First-principles data

rev-vdW-DF2//r2SCAN+rVV10 gives HfCl4 adsorbed on a full inhibitor layer of butanethiol (bound by BuSH → C4H9S* + ½ H2; 5.6 per nm²), less one molecule per cell, on bare TiN(100) slab (slab cell with a surface area of 1.78 nm²) (remark: not checked against measurements; the reference layer relaxed to a lower form) a molecular adsorption energy (negative if bound) of -0.28 eV. r2SCAN+rVV10 predicts that (ethylcyclopentadienyl)(pyrrolyl)ruthenium adsorbed on a full inhibitor layer of acetic acid (bound by AcOH + NH2* → C2H3O2* + NH3; 4.3 per nm²), less one molecule per cell, on NH2/NH-terminated amorphous Si3N4 (4.3 NH2/nm², 4.3 NH/nm²) (slab cell with a surface area of 1.16 nm²) (remark: not checked against measurements; one patch of a glass that a learned potential made; the slab has a lower form) has a molecular adsorption energy (negative if bound) of -1.05 eV. HSE06-D3(BJ)//r2SCAN+rVV10 gives MoCl5 adsorbed on a full inhibitor layer of aniline (bound by aniline + OH* → C6H6N* + H2O; 2.7 per nm²), less one molecule per cell, on a-TiO2 slab with 4.1 surface OH per nm² (slab cell with a surface area of 1.46 nm²) (remark: not checked against measurements; one patch of a glass that a learned potential made) a molecular adsorption energy (negative if bound) of -2.02 eV. rev-vdW-DF2//r2SCAN+rVV10 predicts that tricarbonyl(2,3-dimethylbutadiene)ruthenium adsorbed on a full inhibitor layer of bis(dimethylamino)dimethylsilane (bound by SiMe2(NMe2)2 → SiC6H17N2* + ½ H2; 1.9 per nm²), less one molecule per cell, on bare Ru(0001) (1.57 nm² cell) (remark: not checked against measurements) has a molecular adsorption energy (negative if bound) of -3.16 eV. optB88-vdW//r2SCAN+rVV10 predicts that MoF6 adsorbed on a full inhibitor layer of trimethoxy(propyl)silane (bound by Si(nPr)(OMe)3 → SiC5H13O2* + CH2O* + ½ H2; 2.0 per nm²), less one molecule per cell, on clean W(110) (slab cell with a surface area of 1.48 nm²) (remark: not checked against measurements; the reference layer relaxed to a lower form) has a molecular adsorption energy (negative if bound) of -3.62 eV. HSE06-D3(BJ)//r2SCAN+rVV10 predicts that W(CO)6 adsorbed on a full inhibitor layer of aniline (bound by aniline + OH* → C6H6N* + H2O; 4.5 per nm²) on a-Al2O3 slab with 7.2 surface OH per nm² (slab cell with a surface area of 1.11 nm²) (remark: not checked against measurements; one patch of a glass that a learned potential made; the slab has a lower form) has a molecular adsorption energy (negative if bound) of -0.43 eV. rev-vdW-DF2//r2SCAN+rVV10 gives (1-ethyl-1,4-cyclohexadiene)(ethylbenzene)ruthenium adsorbed on a full inhibitor layer of butylphosphonic acid (bound by BuPO3H2 + OH* → PC4H10O3* + H2O; 0.7 per nm²) on SiOCH model surface of methylated a-SiO2 (2.8 Si-CH3/nm², 1.4 OH/nm²) (slab cell with a surface area of 1.45 nm²) (remark: not checked against measurements; one patch of a glass that a learned potential made; the slab may have a lower form) a molecular adsorption energy (negative if bound) of -0.85 eV. r2SCAN+rVV10 gives bis(ethylbenzene)molybdenum adsorbed on a full inhibitor layer of (dimethylamino)trimethylsilane (bound by SiMe3(NMe2) → SiC5H14N* + ½ H2; 2.0 per nm²) on clean Mo(110) (slab cell with a surface area of 1.54 nm²) (remark: not checked against measurements; a structure isn't fully relaxed) a molecular adsorption energy (negative if bound) of -0.75 eV. rev-vdW-DF2//r2SCAN+rVV10 predicts that tetrakis(tert-butoxo)hafnium adsorbed on a full inhibitor layer of acetylacetone (enol) (bound by Hacac + OH* → C5H7O2* + H2O; 3.3 per nm²), less one molecule per cell, on a-HfO2 slab with 6.7 surface OH per nm² (slab cell with a surface area of 1.19 nm²) (remark: not checked against measurements; crowded by its periodic images; one patch of a glass that a learned potential made) has a molecular adsorption energy (negative if bound) of -0.76 eV. r2SCAN+rVV10 predicts that RuO4 adsorbed on H/Si(100)-(2×1) at one H per dimer atom (slab cell with a surface area of 1.18 nm²) (remark: not checked against measurements; a lower, reacted state exists; an electron probably moves on adsorption) has a molecular adsorption energy (negative if bound) of -0.35 eV. optB88-vdW//r2SCAN+rVV10 gives HfCl4 adsorbed on a full inhibitor layer of acetic acid (bound by AcOH → C2H3O2* + ½ H2; 7.2 per nm²) on bare Pt(111) (1.67 nm² cell) (remark: not checked against measurements) a molecular adsorption energy (negative if bound) of -0.43 eV. r2SCAN+rVV10 gives 1,3-diisopropylimidazol-2-ylidene adsorbed on bare Cu(111) (1.48 nm² cell) a molecular adsorption energy (negative if bound) of -2.29 eV. ωB97M-V//r2SCAN+rVV10 gives tricarbonyl(trimethylenemethane)ruthenium adsorbed on a full inhibitor layer of (dimethylamino)trimethylsilane (bound by SiMe3(NMe2) + H* → SiC3H9* + C2H7N; 2.5 per nm²), less one molecule per cell, on NH2/OH/NH-terminated amorphous Si2N2O (1.7, 3.4 and 3.4 groups/nm², respectively) (slab cell with a surface area of 1.18 nm²) (remark: not checked against measurements; one patch of a glass that a learned potential made; the slab has a lower form) a molecular adsorption energy (negative if bound) of -0.69 eV. optB88-vdW//r2SCAN+rVV10 gives MoO2Cl2 adsorbed on a full inhibitor layer of butylphosphonic acid (bound by BuPO3H2 + OH* → PC4H10O3* + H2O; 4.7 per nm²) on a-Ta2O5 slab with 4.7 surface OH per nm² (slab cell with a surface area of 1.27 nm²) (remark: not checked against measurements; one patch of a glass that a learned potential made; the slab has a lower form) a molecular adsorption energy (negative if bound) of -0.63 eV. HSE06-D3(BJ)//r2SCAN+rVV10 gives acetic acid adsorbed on Cu2O(100) with 5.6 bridging OH per 100 Å² (model for the native oxide on copper) (slab cell with a surface area of 1.43 nm²) (remark: not checked against measurements) a molecular adsorption energy (negative if bound) of -0.89 eV.